| Formula | Space group | Theory | Result |
|---|---|---|---|
| Au2Bi3 | C2/c | r²SCAN+rVV10 | N_5d(E_F) of Au in states/(eV·Au atom) 0.098; N_6s(E_F) of Bi in states/(eV·Bi atom) 0.029; N_6p(E_F) of Bi in states/(eV·Bi atom) 0.55 |
| CaS2O7 | P-1 | r²SCAN shifted to the HSE06 gap | refractive index in the long-wavelength limit 1.49; high-frequency dielectric constant 2.22; n(589 nm) 1.50; birefringence Δn at long wavelengths 0.014; Δn at 589 nm 0.014; Abbe number V_d 75 |
| Ca2Ag2Au | C2/m | r2SCAN | interband ε_2 at 0.5 eV 71; interband ε_2 at 0.75 eV 42; interband ε_2 at 1 eV 31; interband ε_2 at 1.25 eV 24; interband ε_2 at 1.5 eV 16; interband ε_2 at 2 eV 12 |
| Y3Os4Si12 | Cmce | r2SCAN | density of states at the Fermi level 0.20 per eV per atom |
| NbVIrPt | Pmmm | r2SCAN | average spin moment m_s per V site including the moments it induces 1.34 μB |
| La2RuSe | P4mm | r²SCAN+rVV10 | N_5d(E_F) of La in states/(eV·La atom) 0.19; N_4f(E_F) of La in states/(eV·La atom) 0.028; N_4d(E_F) of Ru in states/(eV·Ru atom) 0.15; N_4p(E_F) of Se in states/(eV·Se atom) 0.009 |
| Sr2MgAu4Ge3 | P-4m2 | r2SCAN | density of states at the Fermi level 0.42 per eV per atom |
| ScIn2S4 | Imma | r2SCAN | CIE L* 45; a* value 1; colour coordinate b* -17; C* 17 |
| Sc3ZrCu4 | P4/mmm | r2SCAN | bulk modulus B 102 GPa |
| CuP10 | P-1 | r²SCAN+rVV10 shifted to the HSE06 gap | computed absorption threshold measured from the band-gap energy 0.34 eV; energy at which direct absorption first reaches 10 per micrometre 2.52 eV; coefficient of direct absorption for 589 nm light 1.6 per μm; photovoltaic efficiency limit of a 0.5 μm film from direct optical transitions 20.3 % |
| CuMnRhO6 | C2/c | r²SCAN+U | absolute value of the nuclear quadrupole coupling constant of manganese 17.1 MHz; highest ν_NQR(Mn) 5.12 MHz; rhodium electric field gradient (V_zz) 2.87 ×10²¹ V/m²; EFG asymmetry (Rh) 0.62 |
| Mg2Ni2In | C2/c | r2SCAN | density of states at the Fermi level 0.34 per eV per atom |
| tristrontium magnesium disilicate | C2/c | r2SCAN | electron mass in a direction 11° away from the perpendicular to the b–c plane 0.43 m0; electron effective mass along b 0.45 m0; electron effective mass at 11° from the c axis 0.49 m0 |
| Pb2Y2O7 | Fd-3m | r2SCAN | NN Pb–O separation 2.15 angstrom; NN Y–O separation 2.31 angstrom |
| TiSb | Cmcm | r2SCAN | N_3d(E_F) of Ti in states/(eV·Ti atom) 0.96; N_5s(E_F) of Sb in states/(eV·Sb atom) 0.008; N_5p(E_F) of Sb in states/(eV·Sb atom) 0.12 |
| LaNdH2I4 | P-6m2 | r²SCAN+rVV10 | valence-band hole effective mass within the ab plane 1.6 m0; hole mass parallel to the c-axis 13 m0 |